Calculations on M'-yttrium tantalate [P2/c] with DFT-PBE yield an average nearest-neighbor distance around Y (CN = 8) of 2.395 angstrom.